Simulation summary

crystal; space group; case; functional; remark; result
Bi4Cd2SiSn; I-4, No. 82; -; r²SCAN; -; softest optical mode frequency at q = 0 (negative if unstable) 16.53 cm-1
ordered AlP0.8As0.2; I-4m2, No. 119; P = 4 GPa; GGA-PBEsol; -; "softest optical mode frequency at q = 0 (negative if unstable) 79.71 cm-1; average lattice thermal conductivity at room temperature 36.89 W/(m K); κL perpendicular to c at room temperature 42.58 W/(m K); lattice thermal conductivity (κxx + κyy + κzz)/3 at room temperature with one isotope per element 36.89 W/(m K)"
CaI6MgV; P312, No. 149; +2% (0001) biaxial strain, out-of-plane dimension fixed; HSE06+D3; -; magnetic moment per atom 0.33 Bohr magnetons per atom
AgLiS; Pmn21, No. 31; -; GGA-PBEsol; -; volume 17.2 Å^3/atom
AlCuS2; P42/m, No. 84; -; optPBE-vdW; -; E_f -0.85 eV/atom
AlAs2Ga2P; P3m1, No. 156; -; HSE06; -; calculated min. direct gap 1.990 eV
InMo3; Cmmm, No. 65; -; HSEsol+SOC; -; "near-Fermi-level density of states (DOS, window half-width ≈ 0.2 eV) 0.496 states/eV per atom; average Fermi velocity 5.591 10⁵ m/s"
CaSn2; P-3m1, No. 164; [11-20] axis strained uniaxially by +1.5%; HSE06; -; "strain energy 1.047 meV/atom; σ (uniaxial, tension positive) 0.715 GPa"
Ga2InSi3Sr6; C2, No. 5; -; GGA-PBEsol; -; "near-Fermi-level density of states (DOS, window half-width ≈ 0.4 eV) 0.488 states/eV per atom; polycrystalline shear modulus in the Voigt-Reuss-Hill approximation 27.72 GPa; E_Hill 67.20 GPa; max. Γ phonon freq. (computed cell) 258.4 cm-1; formation energy referenced to the Amm2 phases of Sr2InSi and Sr2GaSi 3.217 meV/atom; ν (Hill average) 0.212"
Cd2Pb2S3Se; R-3m, No. 166; -; DSH+SOC; -; calculated band gap 0.83 eV
δ′-NNb; -; [1-100] axis strained uniaxially by -0.75%; HSE06; -; softest optical mode frequency at q = 0 (negative if unstable) 180.8 cm-1
Ge2Si; I41/amd; -1% biaxial strain in the (110) plane; GFN1-xTB (tight binding); -; "strain energy 1.669 meV/atom; avg. in-plane stress (+ = tension) -1.142 GPa"
Pb3CdSn2Se6; Amm2; -; MACE-MPA-0 (machine-learned potential); -; E_f -0.50 eV/atom
ordered Sn2.5Ge0.5C2; I-4, No. 82; -; r²SCANh; -; calculated min. direct gap 1.018 eV
Rh3Sn; I4/mmm, No. 139; -3% (100) biaxial strain, out-of-plane dimension fixed; GGA-PBEsol; without LO-TO splitting; ω_max(Γ) 265 cm-1
Cu2K3RbSb2; Pm, No. 6; -; HISS; -; "calculated min. direct gap 2.050 eV; direction-averaged hole mass mh (harmonic mean) 1.478 m0"
ordered Ta0.5Nb0.5Pt; C2/m, No. 12; -; PET-OMAD-S (machine-learned potential); -; "polycrystalline transverse sound velocity 2.449 km s⁻¹; Debye characteristic temperature from elastic data 324.1 K"
Cu2NbRu4Ta; I4/mmm, No. 139; -; SevenNet-0 (machine-learned potential); -; E_f -0.01 eV/atom
MnOZr3; Pm-3m, No. 221; under uniaxial strain of -3% in the [110] direction, other dimensions fixed; GGA-PBEsol; -; magnetic moment per atom 0.51 Bohr magnetons per atom
Te2TlY; R-3m, No. 166; -; AM05; -; "average high-frequency dielectric constant 9.867; directionally averaged long-wavelength refractive index 3.141"
CrMoPd8; P4/m, No. 83; -; WC; not the ground state; "near-Fermi-level density of states (DOS, window half-width ≈ 0.2 eV) 0.931 states/eV per atom; spin polarization near EF 14.76 %; largest atomic spin magnetic moment 2.764 μ_B"
Hf2O2PbS4Sr; Imm2, No. 44; -; GGA-PBEsol; doubtful: the cell and its end members may not have kept one structure; formation energy referenced to the Imm2 phases of SrPbHf2O6 and SrPbHf2S6 7.393 meV/atom
O2Sr; Cmcm, No. 63; fixed CaO2 cell; r²SCAN0; -; calculated min. direct gap 6.254 eV
HfO3Sr; R-3, No. 148; -; MS0; -; volume 14.8 Å^3/atom